Calculated properties

BEEF-vdW on rescaled rev-vdW-DF2 geometries gives Pd-substituted C54-TiSi₂(111) (Si-terminated, one Si → Pd, site depth 4.4 Å) (axes a < b < c) (remark: the same calculation in rev-vdW-DF2 missed its lab check on pure metals; the clean surface is partly reconstructed) a Pd_Si defect formation energy with chemical potentials from solid Pd and solid Si of 0.83 eV.
RPBE on rescaled rev-vdW-DF2 geometries gives a single Sn_Al defect 4.0 Å beneath the Al-terminated Al₃Ti(110) surface (remark: the same calculation in rev-vdW-DF2 missed its lab check on pure metals) an E_f(Sn_Al) with μ_Sn from solid α-Sn and μ_Al from solid Al of 0.67 eV.
rev-vdW-DF2 predicts that Zn in place of one Ru atom in the top plane of the stepped Ru(10-15) surface (remark: this method missed its lab check on pure metals) has a Zn_Ru defect formation energy with chemical potentials from solid Zn and solid Ru of -1.20 eV and an energy change on moving the impurity to this site from an equivalent site 3.9 Å below the surface of -1.63 eV.
r2SCAN+rVV10 on rescaled rev-vdW-DF2 geometries gives S substituting for one Ta atom at a depth of 4.2 Å in Si-terminated TaSi₂(101̄2) (S relaxes off the site) (remark: the same calculation in rev-vdW-DF2 missed its lab check on pure metals) an E_sub (S from H₂S(g) − H₂(g), Ta to Ta(s)) of 4.43 eV.
BEEF-vdW on rescaled rev-vdW-DF2 geometries gives one W atom filling a single Si vacancy 1.6 Å beneath the Ni/Si-terminated (010) facet of NiSi (axes b < a < c) (remark: the same calculation in rev-vdW-DF2 missed its lab check on pure metals; a host atom moved far off its site; metastable, as a structure with a displaced host atom lies lower) a W_Si defect formation energy with chemical potentials from solid W and solid Si of 1.88 eV and an energy change on moving the impurity to this site from an equivalent site 5.0 Å below the surface of -1.27 eV.
rev-vdW-DF2 predicts that Ag-substituted tetragonal WSi₂(112) (Si-terminated, one Si → Ag, site depth 0.5 Å) (remark: this method missed its lab check on pure metals) has an Ag_Si defect formation energy with chemical potentials from solid Ag and solid Si of 0.45 eV and an energy change on moving the impurity to this site from an equivalent site 4.4 Å below the surface of -2.41 eV.
r2SCAN+rVV10 on rescaled rev-vdW-DF2 geometries gives As substituting for one Si atom at a depth of 5.0 Å in Si/Ti-terminated TiSi(210) (axes b < c < a) (remark: the same calculation in rev-vdW-DF2 missed its lab check on pure metals) an As-on-Si defect formation energy E_f (chemical potentials: gas-phase AsH₃ − 3/2 H₂ for As, elemental solid for Si) of -0.43 eV.
r2SCAN+rVV10 on rescaled rev-vdW-DF2 geometries gives Pd substituting for one Ru atom at a depth of 4.3 Å in Al-terminated RuAl(100) (remark: the same calculation in rev-vdW-DF2 missed its lab check on pure metals) a Pd_Ru defect formation energy with chemical potentials from solid Pd and solid Ru of -1.01 eV.
RPBE on rescaled rev-vdW-DF2 geometries predicts that a substitutional Pt impurity at a lattice site 2.2 Å beneath the (110) surface of Nb (remark: the same calculation in rev-vdW-DF2 missed its lab check on pure metals) has a Pt_Nb defect formation energy with chemical potentials from solid Pt and solid Nb of -1.28 eV and an energy change on moving the impurity to this site from an equivalent site 4.6 Å below the surface of 0.57 eV.
r2SCAN+rVV10 on rescaled rev-vdW-DF2 geometries gives Si in place of one Mo atom 2.3 Å below the Mo/Si-terminated tetragonal MoSi2(110) surface (Si relaxes off the site) (remark: the same calculation in rev-vdW-DF2 missed its lab check on pure metals; metastable, as a structure with a displaced host atom lies lower) a Si_Mo defect formation energy with chemical potentials from solid Si and solid Mo of 4.12 eV and an energy change on moving the impurity to this site from an equivalent site 4.6 Å below the surface of -0.93 eV.
rev-vdW-DF2 predicts that W(110) with one top-layer W atom replaced by Ta (remark: this method missed its lab check on pure metals) has a Ta_W defect formation energy with chemical potentials from solid Ta and solid W of -0.66 eV and an energy change on moving the impurity to this site from an equivalent site 4.4 Å below the surface of -0.17 eV.
RPBE on rescaled rev-vdW-DF2 geometries gives a single Ru_Si defect 3.1 Å beneath the Si-terminated PtSi(011) surface (axes b < a < c) (remark: the same calculation in rev-vdW-DF2 missed its lab check on pure metals) a Ru_Si defect formation energy with chemical potentials from solid Ru and solid Si of 2.23 eV and an energy change on moving the impurity to this site from an equivalent site 5.1 Å below the surface of -0.10 eV.
r2SCAN+rVV10 on rescaled rev-vdW-DF2 geometries gives W-doped stepped Mo(321) (one dopant atom on the Mo site 0.7 Å below the surface) (remark: the same calculation in rev-vdW-DF2 missed its lab check on pure metals) a W_Mo defect formation energy with chemical potentials from solid W and solid Mo of 0.19 eV and an energy change on moving the impurity to this site from an equivalent site 4.0 Å below the surface of 0.17 eV.
r2SCAN+rVV10 on rescaled rev-vdW-DF2 geometries predicts that substitutional Cu at the Si site 1.4 Å below the Si-terminated (011) surface of MnP-type RhSi (axes b < a < c) (remark: the same calculation in rev-vdW-DF2 missed its lab check on pure metals) has a Cu_Si defect formation energy with chemical potentials from solid Cu and solid Si of 2.53 eV and an energy change on moving the impurity to this site from an equivalent site 4.2 Å below the surface of -0.06 eV.
BEEF-vdW on rescaled rev-vdW-DF2 geometries predicts that F occupying a single Si vacancy 0.6 Å below the δ-Ni₂Si(100) surface with Ni termination (axes b < a < c, F relaxes off the site) (remark: the same calculation in rev-vdW-DF2 missed its lab check on pure metals; the clean slab may be magnetic) has a substitution energy of F for Si (F referenced to gas-phase HF minus ½ H₂, Si to solid Si) of 1.67 eV.
RPBE on rescaled rev-vdW-DF2 geometries gives a substitutional As impurity at a lattice site 3.8 Å beneath the (100) surface of Ir (remark: the same calculation in rev-vdW-DF2 missed its lab check on pure metals; the real surface reconstructs, unlike this one) an As-on-Ir defect formation energy E_f (chemical potentials: gas-phase AsH₃ − 3/2 H₂ for As, elemental solid for Ir) of 1.19 eV.